Simulation summary

## gaseous CaI2
PBE0-D3(BJ) results
Ca-I bond length (central atom to ligand): 2.820 Å
IAO partial charge of the central Ca atom: 1.72 e
Q_Bader of the central Ca: 1.57 e